DFT results

| formula | space group | lab value | method | onset of the high-absorption region (α ≥ 10/μm) [eV] | 589 nm reflectivity [%] | n at 589 nm | optical constant k at λ = 589 nm | n at 193 nm | optical constant k at λ = 193 nm |
|---|---|---|---|---|---|---|---|---|---|
| beryllium telluride | No. 136 | BeTe (F-43m): refractive index 2.65 (at 589 nm) | GW (G0W0@r2SCAN) | 4.677 | 19.63 | 2.591 | 0.000 | 2.762 | 3.199 |